DFT results

Within DFT (r2SCAN), InCu3Ca2Ge4 in P-4m2 is found to have an elastic stiffness C11 of 122 GPa, an elastic stiffness C12 of 52.2 GPa, an elastic stiffness C13 of 53.9 GPa, an elastic stiffness C33 of 152 GPa, an elastic stiffness C44 of 37.4 GPa and an elastic stiffness C66 of 37.0 GPa.
SnPr2S5 in Pbam was studied in DFT (r2SCAN), where its elastic stiffness C11 equals 113 GPa, its elastic stiffness C12 equals 37.8 GPa, its elastic stiffness C13 equals 60.5 GPa, its elastic stiffness C22 equals 95.5 GPa, its elastic stiffness C23 equals 72.6 GPa and its elastic stiffness C33 equals 153 GPa.
Within r2SCAN+rVV10, NiP2S6 in C2 is found to have an elastic stiffness C44 of 4.2 GPa, an elastic stiffness C55 of 8.4 GPa, an elastic stiffness C66 of 37.9 GPa, an elastic stiffness C15 of -0.6 GPa, an elastic stiffness C25 of -0.6 GPa and an elastic stiffness C35 of 0.3 GPa.
Within DFT (r2SCAN), TiSc2O5 in Cmc2_1 is found to have an elastic stiffness C11 of 288 GPa, an elastic stiffness C12 of 143 GPa, an elastic stiffness C13 of 110 GPa, an elastic stiffness C22 of 292 GPa, an elastic stiffness C23 of 96.0 GPa and an elastic stiffness C33 of 282 GPa.
Bi2Pt7PdAs2 in I4/mmm was studied in DFT (r2SCAN), where its elastic stiffness C11 equals 194 GPa, its elastic stiffness C12 equals 134 GPa, its elastic stiffness C13 equals 101 GPa, its elastic stiffness C33 equals 215 GPa, its elastic stiffness C44 equals 32.1 GPa and its elastic stiffness C66 equals 80.3 GPa.
Ga2RhNiY in P4/nmm was studied in DFT (r2SCAN), where its elastic stiffness C11 equals 193 GPa, its elastic stiffness C12 equals 80.0 GPa, its elastic stiffness C13 equals 111 GPa, its elastic stiffness C33 equals 171 GPa, its elastic stiffness C44 equals 40.6 GPa and its elastic stiffness C66 equals 46.3 GPa.
Within DFT (r2SCAN), AuY4SeS2 in P2/m is found to have an elastic stiffness C46 of 21.3 GPa.
Within DFT (r2SCAN), GaMgAgF6 in P-31c is found to have an elastic stiffness C11 of 118 GPa, an elastic stiffness C12 of 64.9 GPa, an elastic stiffness C13 of 40.2 GPa, an elastic stiffness C33 of 52.0 GPa, an elastic stiffness C44 of 15.0 GPa and an elastic stiffness C15 of 6.2 GPa.
La4Te3S in R-3m was studied in r2SCAN+rVV10, where its elastic stiffness C11 equals 102 GPa, its elastic stiffness C12 equals 37.1 GPa, its elastic stiffness C13 equals 55.3 GPa, its elastic stiffness C33 equals 86.0 GPa, its elastic stiffness C44 equals 53.6 GPa and its elastic stiffness C14 equals -27.2 GPa.
Within r2SCAN+U, Fe6MnBa7F34 in C2/m is found to have an elastic stiffness C46 of -0.6 GPa.
Within DFT (r2SCAN), Ta2Ti2C3 in C2/m is found to have an elastic stiffness C44 of 152 GPa, an elastic stiffness C55 of 105 GPa, an elastic stiffness C66 of 198 GPa, an elastic stiffness C15 of 6.8 GPa, an elastic stiffness C25 of -23.5 GPa and an elastic stiffness C35 of -4.7 GPa.
CdCu2SiTeS3 in Cm was studied in DFT (r2SCAN), where its elastic stiffness C44 equals 38.8 GPa, its elastic stiffness C55 equals 38.0 GPa, its elastic stiffness C66 equals 18.1 GPa, its elastic stiffness C15 equals 0.4 GPa, its elastic stiffness C25 equals -1.0 GPa and its elastic stiffness C35 equals 1.5 GPa.
Ga2Mg3S6 in R3 was studied in DFT (r2SCAN), where its elastic stiffness C15 equals 0.4 GPa.
Within DFT (r2SCAN), Sn6In2Mg3 in P-1 is found to have an elastic stiffness C44 of 8.1 GPa, an elastic stiffness C55 of 4.6 GPa, an elastic stiffness C66 of 9.5 GPa, an elastic stiffness C14 of 3.0 GPa, an elastic stiffness C15 of -2.4 GPa and an elastic stiffness C16 of 2.9 GPa.
Within DFT (r2SCAN), RhZrHf in Cmcm is found to have an elastic stiffness C11 of 234 GPa, an elastic stiffness C12 of 115 GPa, an elastic stiffness C13 of 110 GPa, an elastic stiffness C22 of 198 GPa, an elastic stiffness C23 of 112 GPa and an elastic stiffness C33 of 235 GPa.
In2AuPt2MgLa3 in Amm2 was studied in DFT (r2SCAN), where its elastic stiffness C44 equals 28.1 GPa, its elastic stiffness C55 equals 43.8 GPa and its elastic stiffness C66 equals 36.5 GPa.
rhombohedral Sb2Se3 in R-3m was studied in r2SCAN+rVV10, where its elastic stiffness C11 equals 92.1 GPa, its elastic stiffness C12 equals 26.2 GPa, its elastic stiffness C13 equals 19.6 GPa, its elastic stiffness C33 equals 37.7 GPa, its elastic stiffness C44 equals 19.3 GPa and its elastic stiffness C14 equals -9.5 GPa.
Within DFT (r2SCAN), SrMg3P4O14 in P2_1/c is found to have an elastic stiffness C46 of -5.5 GPa.
Ba2MgBi2 in Cmc21 was studied in r2SCAN+rVV10, where its elastic stiffness C44 equals 13.4 GPa, its elastic stiffness C55 equals 23.5 GPa and its elastic stiffness C66 equals 25.8 GPa.
Within DFT (r2SCAN), Ga3NiY2 in Pmm2 is found to have an elastic stiffness C11 of 98.3 GPa, an elastic stiffness C12 of 64.8 GPa, an elastic stiffness C13 of 51.7 GPa, an elastic stiffness C22 of 170 GPa, an elastic stiffness C23 of 62.0 GPa and an elastic stiffness C33 of 191 GPa.
CaYMn2O6 in Pmn21 was studied in r2SCAN+U, where its elastic stiffness C44 equals 54.6 GPa, its elastic stiffness C55 equals 95.7 GPa and its elastic stiffness C66 equals 116 GPa.
AlZn2La2 in C2/m was studied in DFT (r2SCAN), where its elastic stiffness C46 equals 3.2 GPa.
Pd2Ca2Si in Immm was studied in DFT (r2SCAN), where its elastic stiffness C44 equals 22.9 GPa, its elastic stiffness C55 equals 21.1 GPa and its elastic stiffness C66 equals 46.9 GPa.
AlHf4C3 in P6_3/mmc was studied in DFT (r2SCAN), where its elastic stiffness C11 equals 394 GPa, its elastic stiffness C12 equals 82.8 GPa, its elastic stiffness C13 equals 81.5 GPa, its elastic stiffness C33 equals 328 GPa and its elastic stiffness C44 equals 137 GPa.
Within DFT (r2SCAN), MgAs2O4 in P4_2/mbc is found to have an elastic stiffness C11 of 78.7 GPa, an elastic stiffness C12 of 65.7 GPa, an elastic stiffness C13 of 29.6 GPa, an elastic stiffness C33 of 172 GPa, an elastic stiffness C44 of 42.4 GPa and an elastic stiffness C66 of 55.3 GPa.
Within r2SCAN+rVV10, BaLaInS4 in P21/m (remark: elastically unstable) is found to have an elastic stiffness C11 of 82.2 GPa, an elastic stiffness C12 of 16.4 GPa, an elastic stiffness C13 of 25.6 GPa, an elastic stiffness C22 of 61.0 GPa, an elastic stiffness C23 of 15.2 GPa and an elastic stiffness C33 of 91.3 GPa.
Within DFT (r2SCAN), SnPtPdSc in F-43m is found to have an elastic stiffness C11 of 164 GPa, an elastic stiffness C12 of 143 GPa and an elastic stiffness C44 of 61.6 GPa.
Within DFT (r2SCAN), B6O in Cmcm is found to have an elastic stiffness C44 of 204 GPa, an elastic stiffness C55 of 221 GPa and an elastic stiffness C66 of 208 GPa.
Within DFT (r2SCAN), La2CoNi2 in Immm is found to have an elastic stiffness C11 of 137 GPa, an elastic stiffness C12 of 60.2 GPa, an elastic stiffness C13 of 67.3 GPa, an elastic stiffness C22 of 84.6 GPa, an elastic stiffness C23 of 51.2 GPa and an elastic stiffness C33 of 84.0 GPa.
Co4YLa in Pmmm was studied in DFT (r2SCAN), where its elastic stiffness C44 equals 37.8 GPa, its elastic stiffness C55 equals 37.8 GPa and its elastic stiffness C66 equals 38.4 GPa.
Within DFT (r2SCAN), Chevrel-phase Mo6YSe8 is found to have an elastic stiffness C15 of 2.3 GPa.
Within r2SCAN+U, Fe3NbV2P6O24 in R3 is found to have an elastic stiffness C11 of 237 GPa, an elastic stiffness C12 of 112 GPa, an elastic stiffness C13 of 92.3 GPa, an elastic stiffness C33 of 185 GPa, an elastic stiffness C44 of 64.3 GPa and an elastic stiffness C14 of 1.1 GPa.